Calculated properties

Be2Si2N3Sb in C2
functional: PET-OMAD-S (machine-learned potential)
bulk modulus: 89 GPa

SnSiO4 in No. 20
functional: DFT (PBEsol)
bulk modulus: 11 GPa